We ran r2SCAN on a (001)-oriented surface of TiTa3B4 in Cm, monoclinic and found that its surface energy per unit area is 3.69 J m⁻². When orthorhombic-II HfO2 is calculated with r2SCAN, the maximum directional lattice thermal conductivity at 300 K from the Boltzmann transport equation with r2SCAN is 8.72 W/mK. When TaRhGa in P6_3/mmc, hexagonal (spin-orbit: if heavy) is calculated with Ziman's formula (on r2SCAN's electron-phonon coupling, with PBEsol's spin-orbit correction), the temperature coefficient of the phonon-limited resistivity at 300 K is 0.354 % per K. We ran r2SCAN on Sc2GeS in R-3m, rhombohedral and found that its ρ(300 K) for 8 nm × 8 nm wire (r2SCAN, SOC-corrected where applicable) is 61.1 μΩ cm, its electron transport relaxation time τtr at 300 K (Drude model, r2SCAN, incl. any SOC correction) is 23.2 fs, its phonon-limited resistivity at 77 K from the Ziman formula (r2SCAN, including any spin-orbit correction) is 2.65 μΩ cm, its plasma frequency ωp (r²SCAN, with any spin-orbit correction) is 2.86 eV, its temperature coefficient of the phonon-limited resistivity at 300 K is 0.390 % per K and its resistivity along the most resistive direction divided by that along the least resistive (r²SCAN, any spin-orbit correction included) is 1.21. When Y2Mn5Co12 in R-3m, rhombohedral is calculated with r2SCAN, the max. atomic moment is 3.53 Bohr magnetons, the saturation magnetization is 1.64 T, the Fermi-level spin polarization magnitude is 31 % and the magnetic energy difference ΔE = E_other − EFM (lowest-energy other order) is 34 meV per magnetic atom. We ran HSE06 with spin-orbit coupling on Ga5As3Te3 in Cm, monoclinic and found that its energy gap Eg from the HSE06 hybrid functional with spin–orbit interaction is 0.14 eV, its HSE06 spin splitting at the valence band maximum is 33 meV, its coefficient of the k-linear term in the valence-band-edge spin splitting calculated with HSE06 is 1.80 eV Å, its relative weight of the Rashba component in the HSE06 valence-band-edge spin texture is 78 %, its HSE06 share of the spin texture along one axis near the VBM is 91 % and its overall single-axis fraction of the VBM spin texture (HSE06) is 86 %. When Sr2Zn7Al in P-4m2 is calculated with r2SCAN, the ρ_calc is 5.45 g cm⁻³, the energy above the convex hull of competing phases is 18 meV/atom, the E_coh per atom is 2.01 eV per atom and the electronic DOS g(EF) is 0.45 per eV per atom. We ran r2SCAN on Zn2SiO4 in I-42d, tetragonal and found that its maximum directional lattice thermal conductivity at 300 K from the Boltzmann transport equation with r2SCAN is 11.18 W/mK. We ran r2SCAN on alpha-Ti in P6_3/mmc, hexagonal and found that its formation energy from the elements is 0.02 eV per atom. We ran r2SCAN on Mg3Pd4Bi in R-3m, rhombohedral and found that its ρ_calc is 8.62 g cm⁻³, its energy above the convex hull of competing phases is 29 meV/atom, its E_coh per atom is 3.56 eV per atom and its electronic DOS g(EF) is 0.28 per eV per atom. When W2NiB2 in Immm, orthorhombic is calculated with r2SCAN, the minimum plasma energy ħω_p over all directions is 3.37 eV, the largest principal plasma frequency is 3.56 eV, the plasma frequency ωp along a is 3.47 eV, the ωp (E ∥ b) is 3.56 eV, the plasma frequency ωp along c is 3.37 eV and the root-mean-square band velocity at EF is 3.96 10⁵ m/s. When Sr(N3)2 in Fddd, orthorhombic is calculated with an independent-particle absorption spectrum (r2SCAN, shifted to HSE06's gap), the calculated blueshift of the optical absorption onset from the electronic band gap is 0.38 eV, the refractive-index anisotropy at 589 nm is 0.670 and the optical constant n at 589 nm is 1.91. When chalcopyrite ZnSiAs2 in I-42d, tetragonal is calculated with r2SCAN+rVV10, the ρ_calc is 4.76 g cm⁻³, the energy above the convex hull of competing phases is -112 meV/atom and the E_coh per atom is 3.42 eV per atom. In the lab, ZnSiAs2 (I-42d) shows a density of 4.7 g/cm³ (chalcopyrite). When BiSb3Te6 in R3m, rhombohedral is calculated with Boltzmann equation in r2SCAN+rVV10, the off-diagonal share of the lattice thermal conductivity at 300 K from r2SCAN Boltzmann transport is 15.00 %, the mean phonon Γ/ω at 300 K (r2SCAN BTE) is 3.30 % and the lattice thermal conductivity (κxx + κyy + κzz)/3 at 300 K (r2SCAN, BTE) is 1.25 W/mK. Experimentally, Bi0.5Sb1.5Te3 (alloy, R-3m) has a thermal conductivity of 0.9 W/(m K) (298 K, lattice part, p-type, excess Te). When Sc5TiN6 in C2/m, monoclinic is calculated with r2SCAN, the total magnetic moment per atom is 0.00 μB per atom. We ran r2SCAN on Si2ON2 in Cmc2_1, orthorhombic (remark: without LO-TO splitting) and found that its top zone-centre optical mode is 1080 cm-1. We ran r2SCAN with independent particles and G0W0's gap, at 589 nm on In2AlN3 in Cmc2_1, orthorhombic (gap: G0W0, wavelength: 589, thickness: 500) and found that its refractive index at 589 nm (for photon energies below the direct gap) is 2.51 and its birefringence at 589 nm (if below the direct band gap) is 0.002. When Mg3Ir2In2 in R-3m is calculated with r2SCAN, the formation energy from the elements is -0.37 eV per atom. When rhombohedral Al4C3 in R-3m, rhombohedral is calculated with the Bethe-Salpeter equation for an X-ray absorption spectrum (on r2SCAN's bands) (remark: at one of C's 2 sites), the X-ray absorption cross section at the first maximum of the carbon K edge from the Bethe–Salpeter equation is 2.20 Mb. We ran r2SCAN on a (111)-oriented surface of CsCl-type GdRh and found that its electron work function is 3.18 eV. When ordered Cu3Ta0.5Nb0.5Se4 in F-43m, cubic is calculated with r2SCAN, the B0 is 38 GPa. When Ca3Te2S in C2/c, monoclinic is calculated with Boltzmann equation in r2SCAN+rVV10, the off-diagonal share of the lattice thermal conductivity at 300 K from r2SCAN Boltzmann transport is 10.80 %, the ratio of maximum to minimum directional lattice thermal conductivity at 300 K from the Boltzmann transport equation with the r2SCAN functional is 1.22, the lowest principal lattice thermal conductivity at 300 K from the phonon Boltzmann equation with r2SCAN force constants is 2.07 W/mK, the mean phonon Γ/ω at 300 K (r2SCAN BTE) is 5.26 % and the average κ_lat (r2SCAN+vdW, 300 K) is 2.22 W/mK. We ran r2SCAN, for the best-conducting or the mean polarisation on InV2O5 in Cmcm, orthorhombic (remark: above a zero of ε1 at 1.02 eV that is too damped to count) and found that its Epl of the lowest plasmon mode (best-conducting or average polarization) is 1.64 eV. When a (310)-oriented surface of Sc5GeS4 in I4/m, tetragonal is calculated with r2SCAN, the electron work function is 3.08 eV. When ordered Mg0.25Hg0.75Te in P-43m, cubic is calculated with r2SCAN+rVV10, the shear modulus μ is 13 GPa and the Young modulus is 36 GPa. When monoclinic AlNbO4 in C2/m is calculated with r2SCAN, the conduction-band effective mass is 1.53 m_e. When MnCuGa in P6_3/mmc, hexagonal is calculated with r2SCAN, the formation energy from the elements is -0.19 eV per atom. When K2Zn3GeP4 in C222, orthorhombic is calculated with r2SCAN+rVV10, the total magnetic moment per atom is 0.00 μB per atom. We ran r2SCAN, from the optical spectrum on Y4Bi3Te in R-3m, rhombohedral and found that its Drude plasma frequency is 3.14 eV. When Ba3CrO5 in I4/mcm, tetragonal is calculated with r2SCAN+U, the negative of the reaction energy with ice is 0.96 eV per molecule. When ordered Mg0.5Cd0.5Te0.5S0.5 in P3m1, trigonal is calculated with HSE06, the calculated minimum direct band gap is 1.67 eV. We ran r2SCAN+U on Cu2ZnO4 in I4_1/a, tetragonal and found that its shear modulus μ is 56 GPa and its Young modulus is 149 GPa.